First-principles data

* non-crystalline SiO2 with free OH at an areal density of 1.4 nm⁻², etch step (*O)SiF3 + HF(g) + HF(g) → *OH + HF(g) + SiF4(g) (HF breaking the last Si-O back bond, with a second HF as the proton's relay; once the site has reacted with 2 HF), Si site with initial Si-F bond lengths of 1.56, 1.57 and 1.58 Å and Si-O of 1.59 Å, cleavage of the 1.59 Å bond, 1.45 nm² surface cell: r2SCAN+rVV10 (remark: one patch of a glass that a learned potential made; one site of one small amorphous model; the surface is metastable, as it has a lower form) vacuum-aligned HOMO level of the starting slab -8.30 eV, lowest unoccupied level of the slab relative to the vacuum level before reaction -2.38 eV, change in surface-normal dipole per cell at the TS vs. the pre-reaction surface (outward positive) 0.09 e Å
* Ge(111) with a monolayer of H (one on each outermost Ge atom), etch step (*Ge)3GeH + F(g) → (*Ge)3Ge• + HF(g) (F• taking H), 1.25 nm² surface cell: r2SCAN+rVV10 (remark: its k-points omit Γ, so the gap may be too wide) vacuum-aligned HOMO level of the starting slab -4.69 eV, lowest unoccupied level of the slab relative to the vacuum level before reaction -3.21 eV, highest occupied eigenvalue of the reacted slab, referenced to the vacuum level, with no gas-phase products present -4.71 eV, bottom of the slab's unoccupied states relative to vacuum at the end of the step, with any evolved gas removed -4.13 eV